Calculated properties

KLiMnCl$_6$ (P312)
functional: r²SCAN
remark: doubtful
direction-averaged hole mass m$_h$ (harmonic mean): 4.353 m_0

Ti$_2$NbRu$_3$, (110) surface slab, about 9 Å thick ({110} on the underlying cubic axes), with Co for the outermost Ru
functional: PBEsol
calculated E$_g$: 0.0 eV

InAlAsSb (P3m1), Sn replacing As (next to 1 Al and 3 In), 1 in 8
functional: AM05
calculated electronic gap between occupied and empty levels: 0.000 eV

Ca4Bi6O13 (Amm2), neutral Li interstitial, 46-atom cell, from the pure elements
functional: r²SCAN
remark: doubtful
formation enthalpy: -0.3 eV